- antipolar orthorhombic (Pbca) ZrO2 doped with 6.25 cat.% Mg, charge-compensated by oxygen vacancies on 3.12% of the O sites, film constrained in plane to the (001) net of the polar phase, biaxially strained by +2%, own lowest-energy orientation, alloy modeled by one Zr30Mg2O62 SQS: r2SCAN+rVV10 effective coordination number of Mg 5.6, mean bond length of Mg 2.143 Å, effective coordination number of Zr 6.6, mean bond length of Zr 2.152 Å, effective coordination number of O 3.4, mean bond length of O 2.151 Å
- P21/c Hf0.5Zr0.5O2 with 6.25% of the cations replaced by Mg and 6.25% by W, relaxed lattice parameters and positions (zero stress), one Hf14Zr14Mg2W2O64 SQS, no configurational averaging: r2SCAN+rVV10 effective coordination number of Mg 5.6, mean bond length of Mg 2.109 Å, effective coordination number of Hf 6.6, mean bond length of Hf 2.123 Å, effective coordination number of Zr 6.6, mean bond length of Zr 2.134 Å
- antipolar orthorhombic (Pbca) HfO2 with Mg on 3.12% of cation sites, compensating vacancies on 1.56% and uncompensated vacancies on 1.56% of O sites, relaxed lattice parameters and positions (zero stress), one Hf31MgO62 SQS, no configurational averaging: r2SCAN+rVV10 effective coordination number of Mg 5.9, mean bond length of Mg 2.124 Å, effective coordination number of Hf 6.6, mean bond length of Hf 2.128 Å, effective coordination number of O 3.4, mean bond length of O 2.127 Å